crystal; space group; case; functional; remark; result
VPt3; Pm-3m; Ti substituting for V, 1 in 8; r²SCAN; doubtful: it includes the strain energy of another functional's geometry; substitutional energy -1.56 eV
SnGe4S4Te; R3m, No. 160; -; GGA-PBEsol; -; "unit cell dimension a 3.895 Å; length of lattice vector c 49.10 Å; density ρ 5.137 g/cm³; mean NN distance 2.656 Å; shortest interatomic distance 2.588 Å"
LaCsTe2(11-20) slab; R3m, No. 160; film 7.0 angstroms in thickness; HISS; doubtful: it includes the strain energy of another functional's geometry; surface energy per unit area 0.46 J/m^2
PtAuBi6; C2/m; neutral Pt vacancy, 32-atom cell; optB88-vdW; -; electronic density of states near the Fermi level (within about 0.4 eV) 0.473 states/eV per atom
KBrF4; I4/mcm; Ba substituting for K, 1 in 4; r²SCAN; -; substitutional energy -2.75 eV
Ga3BNAs3(010) slab; Cm, No. 8; film 5.5 angstroms in thickness; r²SCAN; -; calculated minimum direct band gap 0.434 eV
Ni3Rh(0001) slab; P6_3/mmc, No. 194; film 4.1 angstroms in thickness; PBEsol+SOC; doubtful: it includes the strain energy of another functional's geometry; surface energy per unit area 2.17 J/m^2
β-Y2Si2O7; C2/m; Cr substituting for Si, 10% Cr; HSE12; -; "calculated largest E_g near the Fermi energy 4.902 eV; calculated HOMO-LUMO gap 4.902 eV; net magnetic moment of the simulation cell (spin only) 2 μ_B; largest atomic spin magnetic moment 1.631 μ_B"
BiYLa; I4/mmm, No. 139; -; GGA-PBEsol; -; K_0 57 GPa
Pt2CuIn; I4/mmm; -; PET-OMat-S (machine-learned potential); without LO-TO splitting; highest Γ-point phonon frequency 187 cm^-1
WVGe4(101) slab; P4/mmm, No. 123; film 9.1 angstroms in thickness; GGA-PBEsol; -; electronic density of states near the Fermi level (within about 0.2 eV) 0.627 states/eV per atom
Ni4CrZr; F-43m, No. 216; Ta substitutional on Zr, substitution level 1/4; PBEsol+DMFT; not the ground state; "largest long-lived d-shell local moment in the paramagnetic state 4.007 μ_B; largest equal-time local magnetic moment of any d shell 4.145 μ_B"
6H-SiC; P63mc; F substituting for C (site 1 of 3), 1 in 24; r2SCAN+D3(BJ)-ATM; -; calculated HOMO-LUMO gap 0.000 eV
Y2Ir3Si5; C2/c; In substituting for Si (site 3 of 3), 1 in 20; r²SCAN; -; "unit cell dimension a 12.90 Å; b-axis lattice constant 9.994 Å; length of lattice vector c 5.819 Å; average bond length at the dopant site (5 nearest neighbors) 2.677 Å; atomic volume change ΔΩ/Ω_0 1.487 %"
Sn2PbCaS4; Imma, No. 74; -; r²SCAN; -; formation energy per atom -0.95 eV per atom
Cd5Hg3Se4Te4; Pm; -; LDA; -; calculated HOMO-LUMO gap 0.021 eV